DFT results

[r2SCANh] Li4O4Sn (P-43m): net magnetic moment μ = 0.0 μB per atom
[r²SCAN] IrRe2Rh2 (R3m): net magnetic moment μ = 0.0 μB per atom
[r²SCAN] Co7Ga6Ge2 (R-3m): net magnetic moment μ = 0.3 μB per atom
[r²SCAN] LaHg2F7 (Imm2): net magnetic moment μ = 0.0 μB per atom